tetragonal Zn2SSe (P-4m2) was studied in GLLB-SC, where its mean electron effective mass equals 0.15 electron masses. Within GGA-PBEsol, Ge4Si (Imma) (-1.5% biaxial strain in the (001) plane) (remark: doubtful: the gap is so narrow that the bands may be inverted) is found to have a mean electron effective mass of 0.11 electron masses. trigonal magnesium zinc oxide MgZnO2 (P3m1) ((0001) in-plane biaxial strain of +3%) was studied in LDA, where its mean electron effective mass equals 0.26 electron masses. Within LDA, a 2D form of GeSb2Se2Te2 is found to have a mean electron effective mass of 0.10 electron masses. monoclinic indium gallium aluminum oxide InGa2AlO6 (Cm) (9 GPa) was studied in LDA, where its mean electron effective mass equals 0.24 electron masses. tetragonal chalcocite (Cu2S) (+1% strain along the [110] axis, no transverse cell relaxation) was studied in r2SCAN+D3(BJ)-ATM, where its mean electron effective mass equals 0.29 electron masses. Within LDA, cubic Sr2TiGeO6 (Fm-3m) (remark: doubtful) is found to have a mean electron effective mass of 1.50 electron masses. Within GFN1-xTB (tight binding), SnSi4C5 (R3m) (-0.75% biaxial strain in the (10-10) plane) (remark: doubtful) is found to have a mean electron effective mass of 0.65 electron masses.